gaseous Cu(OH)(iPr-amd), name: (N,N'-diisopropylacetamidinato)(hydroxo)copper / G0W0@ωB97X-D3(BJ)//ωB97X-D3(BJ) (remark: not checked against measurements) / binding energy of the occupied level numbered 31 from the HOMO, degenerate sets counted once: 14.2 eV / binding energy of the occupied level numbered 32 from the HOMO, degenerate sets counted once: 14.3 eV / binding energy of the occupied level numbered 33 from the HOMO, degenerate sets counted once: 14.4 eV / binding energy of the occupied level numbered 34 from the HOMO, degenerate sets counted once: 14.7 eV / binding energy of the occupied level numbered 35 from the HOMO, degenerate sets counted once: 14.8 eV / binding energy of the occupied level numbered 36 from the HOMO, degenerate sets counted once: 15.0 eV
(101) face of alpha-cristobalite SiO2 carrying 4.9 hydroxyls per square nanometre as single silanols, Si atom (in C6H18Cl2GeSbSi2; bonded to 3 C and Sb; one of 2 alike) of the adsorbed product of the step O-GeCl3* + Sb(SiMe3)3 → O-GeCl2(Sb(SiMe3)2)* + SiMe3Cl (earlier: GeCl4 binds at O-H and loses Cl as HCl), surface coverage 0.61 nm⁻² / HSE06 ΔSCF on r2SCAN+rVV10 geometries (remark: its lab check passed, but had no case like this; the product may have lower forms; less sure, as electrons probably drifted into a level that the hole pulls down) / Si 2p3/2 binding energy (referenced to the vacuum level of the adsorbate-free surface, calibrated to one measured line): 105.70 eV / ΔEB(Si 2p3/2) relative to the substrate line: -3.00 eV